{"formula": "AlBN₂", "case": "two-dimensional crystal", "xc": "PBE", "in-plane ⟨Y2D⟩ [N/m]": 148.8}
{"formula": "ScInAl₂N₄", "sg": "I4̄", "case": "lead substituting for indium (PbIn), 1 out of 4", "xc": "PBE", "remark": "doubtful", "total spin moment per cell [μB]": 0.371, "max. atomic spin moment ms [μB]": 0.055}
{"formula": "Hg₅S₃Se₂", "sg": "R3m", "case": "(112̄0) surface plane, 8.5 Å thick layer", "xc": "LDA", "remark": "doubtful: it includes the strain energy of another functional's geometry", "surface formation energy [J/m^2]": 0.3}
{"formula": "MgZn₄S₅", "sg": "I4̄", "case": "(100) surface plane, 8.6 Å thick layer", "xc": "r2SCAN+rVV10", "electron affinity χ [eV]": 4.1}
{"formula": "W₃Mo", "sg": "Cmmm", "xc": "PBE", "unit-cell parameter a [angstrom]": 3.174, "b [angstrom]": 4.495, "unit cell dimension c [angstrom]": 9.002, "density [g/cc]": 16.74, "mean nearest-neighbor separation [angstrom]": 2.749, "minimum nearest-neighbour distance [angstrom]": 2.749}
{"formula": "2H-SiC", "sg": "P6₃mc", "case": "boron substituting for carbon (BC), 1 out of 18", "xc": "PBE", "remark": "doubtful: it includes the strain energy of another functional's geometry", "energy of substitution [eV]": 2.2}
{"formula": "InGaAlN₃", "sg": "Cm", "case": "(010) surface plane, 9.8 Å thick layer", "xc": "PBEsol", "electron affinity χ [eV]": 4.1}
{"formula": "CdBiO₂Cl", "sg": "P2₁/m", "xc": "HSE06@PBE", "calculated bandgap energy [eV]": 4.0}
{"formula": "LiCaSb", "sg": "P4/nmm", "case": "neutral lithium vacancy (VLi), 24-atom supercell, +1% in-plane biaxial strain, (001)-oriented in the ordered crystal's frame", "xc": "PBEsol", "calculated width of the largest electronic gap close to EF [eV]": 0.730, "calculated energy gap between occupied and unoccupied states [eV]": 0.000}
{"formula": "TaWSi₄", "sg": "P1̄", "xc": "r2SCAN", "bulk elastic modulus [GPa]": 211}
{"formula": "SnSi", "sg": "Pmma", "case": "(100) surface plane, 4.2 Å layer with hydrogen surface passivation", "xc": "PBE+D3(BJ)", "ionization energy [eV]": 5.0}
{"formula": "GaAl₄P₃Sb₂", "sg": "R3m", "case": "(112̄0) surface plane, 6.1 Å thick layer", "xc": "PBEsol", "ionization energy [eV]": 5.1}